near-interface Si vacancy bearing 2 H atoms in the Si3N4/Si(001) stack, located in Si, interface 1 at a distance of 1.2 Å
functional: HSE06
remark: one site in one model; this method missed its lab check
isotropic Si-29 hyperfine coupling of the atom with the most spin (charge state -1): -351.7 MHz

an O vacancy with added 2 H near the interface of SiO2 on the polar faces of 4H-SiC, 2.6 Å into the amorphous SiO2 from interface 1, the Si face, (0001), of 4H-SiC against SiO2
functional: HSE06
remark: one site in one model; its rebonding leaves an atom further out short of a bond; this method missed its lab check
isotropic Si-29 hyperfine coupling of the atom with the most spin (charge state +1): -586.6 MHz

single Si vacancy in the near-interface region of Al2O3 on (001)-oriented Si, 4.6 Å into the Si from interface 2, the lower (001) face of Si against Al2O3, at a site bonded to 4 Si
functional: HSE06
remark: one site in one model; this method missed its lab check
isotropic Si-29 hyperfine coupling of the atom with the most spin (charge state +1): -278.1 MHz

a Si vacancy near the interface of SiO2 on Si0.5Ge0.5(001) strained to Si, 4.9 Å into the Si0.5Ge0.5 from interface 1, at a site bonded to 2 Ge + 2 Si
functional: HSE06
remark: one site in one model; this method missed its lab check
isotropic Si-29 hyperfine coupling of the atom with the most spin (charge state -1): -465.2 MHz

interstitial O near the interface of SiO2 on Si0.75Ge0.25(001) strained to Si, 1.8 Å from interface 1 inside Si0.75Ge0.25, charge-dependent bonding: 2 Si at 0, 2 Si at -2
functional: HSE06
remark: one site in one model; its rebonding leaves an atom further out short of a bond; its depth differs with its charge; this method missed its lab check
isotropic Si-29 hyperfine coupling of the atom with the most spin (charge state -1): -434.4 MHz